Computed values

Task: estimate the r²SCAN+D3(BJ)-ATM result for CrVO4-type PVO4 (space group Cmcm) (remark: not the ground state).
Answer: magnetic moment 0.33 μ_B/atom

Q: What does MACE-MPA-0 (machine-learned potential) give for TaLuO₄ (space group I4̄m2, No. 119) (in the unit cell of ScTaO₄)?
A: The G_VRH is 46.74 GPa, the E_Hill is 130.9 GPa, the elastic tensor component C11 is 441.6 GPa, the elastic tensor component C12 is 128.1 GPa, the elastic tensor component C13 is 170.2 GPa and the elastic tensor component C33 is 234.5 GPa.

Task: estimate the GGA-PBEsol result for a freestanding sheet of Sn₂GeCdO₄ (in the unit cell of Sn₂GeZnO₄).
Answer: mean distance to the closest neighbouring atom 2.094 angstrom, z_max − z_min of the atomic positions 2.208 angstrom and Cd-site bond length averaged over the 4 nearest neighbours 2.179 angstrom

Task: estimate the DFT-LDA result for CoTiSi₄ (space group Amm2, No. 38).
Answer: DOS within ~0.2 eV of EF 0.561 states/eV per atom

Q: What does r²SCAN give for cubic perovskite ZrBaO₃ (initial structure: P4mm)?
A: The structural energy difference relative to the Pm3̄m form is 0.00 meV/atom.

Q: What does GGA-PBEsol give for B₄N₃P (space group Cm, No. 8) (ε_biax = +1.5% in the (001) plane)?
A: The static dielectric constant ε0 is 9.0.

Q: What does optB88-vdW give for Pt4Mn3Al (space group Im-3m) (on the lattice of Ni4Mn3Al)?
A: The magnetic moment is 1.40 μ_B/atom.

Task: estimate the GGA-PBE result for Hf3Ti2N5 (space group R-3m) (-1% uniaxial strain along [0001]).
Answer: DOS within ~0.2 eV of EF 0.353 states/eV per atom, energy relative to the unstrained structure 1.181 meV/atom and uniaxial stress σ (positive in tension) -3.351 GPa